First-principles data

Q: What does r2SCAN+rVV10 give for the band of the antisymmetric Al-N stretch of NH bonded to three Al (mixed with the skeletal bend at NH bonded to three Al; skeletal bend at Al bonded to four N; 9 modes per cell) on AlN(10-10), with one NH2 on each top Al and one H on each top N (0.9 nm² cell) (remark: not checked against measurements)?
A: The infrared intensity per cell for polarization perpendicular to the surface is 3.0 km/mol.

Q: What does r2SCAN+rVV10 give for the band of the Si-H stretch of SiH bonded to three Si (5 modes per cell) at the reacting site before the step Si-H* + MoO2Cl2 → Si-MoO2Cl* + HCl on H-terminated Si(110) (one H per surface Si atom) (slab model with a cell area of 1.3 nm²) (remark: not checked against measurements; this method's intensities are noisy on Si and Ge, and weak ones by twofold or more)?
A: The infrared intensity per cell for polarization perpendicular to the surface is 50 km/mol.

Task: estimate the r2SCAN+rVV10 result for the band of the bend of OH bonded to Hf and Si (one mode per cell) at the reacting site after the step O-H* + HfCl4 → O-HfCl3* + HCl on OH-terminated α-cristobalite SiO$_2$(101) with 4.9 single Si-OH groups per nm² (slab model with a cell area of 1.6 nm²) (remark: not checked against measurements; the product may have lower forms).
Answer: infrared intensity per cell for polarization perpendicular to the surface 130 km/mol

Q: What does rev-vdW-DF2 give for the band of the Ge-H stretch of GeH bonded to three Ge (one mode per cell) at the reacting site before the step PH3(g) → PH2* + H* (at two bonded surface atoms (bare Ge and bare Ge)) on otherwise hydrogen-terminated Ge(110) surface (slab model with a cell area of 1.4 nm²) (remark: not checked against measurements)?
A: The infrared intensity per cell for polarization perpendicular to the surface is 14 km/mol.

Q: What does rev-vdW-DF2 give for the band of the Si-H stretch of SiH bonded to Ge and two Si (one mode per cell) at the reacting site after the step AsH3(g) → AsH2* + H* (at the two atoms of one dimer (bare Si and bare Si)) on clean Si0.5Ge0.5(001)-2×1 (slab model with a cell area of 2.5 nm²) (remark: not checked against measurements; the product may have lower forms)?
A: The infrared intensity per cell for polarization perpendicular to the surface is 14 km/mol.

Q: What does r2SCAN+rVV10 give for the band of the antisymmetric Mo-F stretch of F bonded to Mo (mixed with the Mo-O stretch of OH bonded to Mo; bend of OH bonded to two Al; the higher in wavenumber of 2 such; one mode per cell) at the reacting site after the step O-MoF5* + H2O → O-MoF4(OH)* + HF (earlier: MoF6 binds at O-H and loses F as HF) on hydroxylated α-Al2O3(0001), with 15.3 bridging OH per nm² (1.4 nm² cell) (remark: not checked against measurements; the product may have lower forms; less sure, as it couples to atoms that were held)?
A: The infrared intensity per cell for polarization perpendicular to the surface is 14 km/mol.

Q: What does r2SCAN+rVV10 give for the band of the umbrella of CH3 bonded to C (one mode per cell) at the reacting site after the step O-H* + ZnEt2 → O-ZnEt* + C2H6 on hydroxylated m-HfO$_2$($\bar{1}$11) with 2.3 terminal and 2.3 bridging OH groups per nm² (slab model with a cell area of 1.3 nm²) (remark: not checked against measurements; the product may have lower forms)?
A: The infrared intensity per cell for polarization perpendicular to the surface is 0.0 km/mol.

Q: What does r2SCAN+rVV10 give for the band of the Ga-F stretch of F bonded to Ga (3 modes per cell) on GaN(0001), with three F for every four top Ga atoms (1.0 nm² cell) (remark: not checked against measurements; the slab has an unscreened polarization field)?
A: The infrared intensity per cell for polarization perpendicular to the surface is 85 km/mol.

Task: estimate the rev-vdW-DF2 result for the band of the bend of NH bonded to two Si (the highest in wavenumber of 4 such; one mode per cell) at the reacting site before the step N-HfCl3* + NH3 → N-HfCl2(NH2)* + HCl (earlier: HfCl4 binds at N-H and loses Cl as HCl) on (0001) face of beta-Si$_3$N$_4$ carrying 6.0 NH$_2$ sites and 6.0 NH sites per nm² (slab model with a cell area of 1.5 nm²) (remark: not checked against measurements).
Answer: infrared intensity per cell for polarization perpendicular to the surface 7.0 km/mol

Q: What does r2SCAN+rVV10 give for the band of the Si-H stretch of SiH bonded to three C (the lower in wavenumber of 2 such; one mode per cell) at the reacting site before the step SiH4(g) → SiH3* + H* (at two bonded surface atoms (bare Si and bare C)) on otherwise H-passivated (11$\bar{2}$0) surface of 4H-SiC (slab model with a cell area of 1.1 nm²) (remark: not checked against measurements)?
A: The infrared intensity per cell for polarization perpendicular to the surface is 29 km/mol.

Task: estimate the rev-vdW-DF2 result for the band of the rock of SiH3 bonded to Si (mixed with the motion of the slab's own bonds; 2 modes per cell) at the reacting site after the step SiH4(g) → SiH3* + H* (at the two atoms of one dimer (bare Si and bare Si)) on clean Si0.25Ge0.75(001)-2×1 (slab model with a cell area of 2.5 nm²) (remark: not checked against measurements; the product may have lower forms).
Answer: infrared intensity per cell for polarization perpendicular to the surface 1.2 km/mol